DFT results

With r²SCAN, we obtain for In4Pd5Zr [P4/mmm, #123] a real part ε_1 of the complex permittivity for 633 nm light of -6.7 and an ε_2 at 633 nm of 11.
With r²SCAN+U+rVV10, we obtain for V2KRbCl8 [R-3, #148] an energy above the hull (EAH) of 90 meV atom⁻¹ and a density of 2.39 g/cm^3.